Simulation summary

| crystal | symmetry | method | result | lab value |
|---|---|---|---|---|
| Cu<sub>6</sub>Pd<sub>6</sub>Ho | Immm | r2SCAN | D<sub>calc</sub> 10.70 g/cm^3; decomposition energy (negative if stable) 9 meV per atom; N(E<sub>F</sub>) 0.31 per eV per atom | - |
| RuNi<sub>3</sub>La<sub>4</sub>Si<sub>4</sub> | P-4m2 | r2SCAN | D<sub>calc</sub> 6.37 g/cm^3; decomposition energy (negative if stable) 41 meV per atom; cohesive energy of the solid 5.29 eV atom⁻¹; N(E<sub>F</sub>) 0.59 per eV per atom | - |
| Ti8ON3 | C2/m | r2SCAN | D<sub>calc</sub> 4.97 g/cm^3; decomposition energy (negative if stable) 20 meV per atom; cohesive energy of the solid 6.12 eV atom⁻¹; N(E<sub>F</sub>) 0.86 per eV per atom | - |
| Ba2NiIr | R3m | r2SCAN | D<sub>calc</sub> 6.40 g/cm^3; decomposition energy (negative if stable) 6 meV per atom; cohesive energy of the solid 4.15 eV atom⁻¹; N(E<sub>F</sub>) 0.34 per eV per atom | - |
| GaSrP | Cmcm | HSE06 | D<sub>calc</sub> 4.22 g/cm^3; decomposition energy (negative if stable) 58 meV per atom | - |
| Ga<sub>2</sub>Ca<sub>3</sub>Ge<sub>4</sub>O<sub>14</sub> | C2 | r2SCAN | D<sub>calc</sub> 4.57 g/cm^3; decomposition energy (negative if stable) 31 meV per atom; cohesive energy of the solid 5.28 eV atom⁻¹ | - |
| MnLu<sub>2</sub>S<sub>4</sub> thiospinel | - | r2SCAN | D<sub>calc</sub> 5.44 g/cm^3; decomposition energy (negative if stable) -5 meV per atom; cohesive energy of the solid 5.35 eV atom⁻¹ | density = 5.44 g/cm³ (spinel) |
| Al<sub>2</sub>Cu<sub>4</sub>Y | I4/mmm | r2SCAN | D<sub>calc</sub> 6.40 g/cm^3; decomposition energy (negative if stable) 19 meV per atom; cohesive energy of the solid 4.21 eV atom⁻¹; N(E<sub>F</sub>) 0.37 per eV per atom | - |